According to r2SCAN meta-GGA, samarium zirconate in Fd-3m has a heat of formation of -3.77 eV per atom. In the lab, it shows a formation enthalpy of -973 kcal/mol (298 K).
At the r2SCAN meta-GGA level, ReTe8Se7O32 in P1 shows a heat of formation of -0.91 eV per atom.
At the r²SCAN+rVV10 level, YMg6Zr in P4/mmm shows a heat of formation of -0.03 eV per atom.
At the r²SCAN+U level, manganese tungstate in P2/c shows a heat of formation of -2.25 eV per atom. When MnWO4 (P2/c) is measured, the formation enthalpy is -1305 kJ/mol (monoclinic, 298 K).